First-principles data

Calculations on the (010) surface of RuPtO4 (space group P21/c) (4.5 Å film) with HSE (remark: doubtful: it includes the strain energy of another functional's geometry) yield an E_surf of 1.81 J m-2.